DFT results

compound & symmetry & system & functional & figure of merit zT at 600 K and optimal hole doping, with κl scaled from its 300 K value \\
\hline
GaZn2CuTe4 & I-42m & - & derived from AMSET without the carriers' screening of phonons (r²SCAN's bands fitted to HSE06's, with spin-orbit coupling), and from the phonons' Boltzmann equation (r²SCAN+rVV10) & 0.181 \\
IrTe6Br3 & R-3c & - & derived from AMSET without the carriers' screening of phonons (r²SCAN's bands fitted to HSE06's, with spin-orbit coupling), and from the phonons' Boltzmann equation (r²SCAN+rVV10) & 0.474 \\
HgZn2Te3 & Imm2 & temperature: 300 & derived from AMSET without the carriers' screening of phonons (r²SCAN's bands fitted to HSE06's, with spin-orbit coupling), and from the phonons' Boltzmann equation (r²SCAN) & 0.505 \\
CuGa5Te8 & P-42m & - & derived from AMSET without the carriers' screening of phonons (r²SCAN's bands fitted to HSE06's, with spin-orbit coupling), and from the phonons' Boltzmann equation (r²SCAN+rVV10) & 0.339 \\
HfMgN2 & I4_1/amd & - & derived from AMSET without the carriers' screening of phonons (r²SCAN's bands fitted to HSE06's, with spin-orbit coupling), and from the phonons' Boltzmann equation (r²SCAN) & 0.057 \\
Ga2MgTe4 & I-4 & - & derived from AMSET without the carriers' screening of phonons (r²SCAN's bands fitted to HSE06's, with spin-orbit coupling), and from the phonons' Boltzmann equation (r²SCAN+rVV10) & 0.344 \\
Sr4ZrN4 & P-1 & - & derived from AMSET without the carriers' screening of phonons (r²SCAN's bands fitted to HSE06's, with spin-orbit coupling), and from the phonons' Boltzmann equation (r²SCAN+rVV10) & 0.070 \\
InZn2AgTe4 & I-42m & - & derived from AMSET without the carriers' screening of phonons (r²SCAN's bands fitted to HSE06's, with spin-orbit coupling), and from the phonons' Boltzmann equation (r²SCAN) & 0.408 \\